{"formula": "perovskite CaTiO3 with 1 Ti for Ca and 1 Ca vacancy in 8 formula units", "case": "lowest arrangement found, stress-free", "xc": "HSE06 on r2SCAN+rVV10 geometries", "remark": "not checked against measurements", "energy relative to 0.75 perovskite CaTiO3 + 0.375 rutile TiO2 [meV per formula unit]": 179.5}